Simulation summary

| Compound | Symmetry | Case | Functional | Result |
|---|---|---|---|---|
| Ag12Sn2BiAs | I4/mmm | - | MACE-MPA-0 (machine-learned potential) | stiffness matrix element C44 20.15 GPa; VRH Poisson's ratio 0.398; polycrystalline longitudinal sound velocity 3.048 km/s; transverse acoustic velocity v_T in polycrystalline form 1.254 km/s; elastic Debye temperature θ_D 156.6 K |
| NbRu4Al3 | Cmmm, #65 | - | LDA | DOS near E_F (about ±0.2 eV) 0.487 states/eV per atom |
| RbCl2 | I4/mmm, #139 | biaxially strained by +3% in the (110) plane | PBEsol | calculated energy gap 2.7 eV |
| VCoGe | F-43m | - | PBEsol | bulk modulus B_0 196 GPa |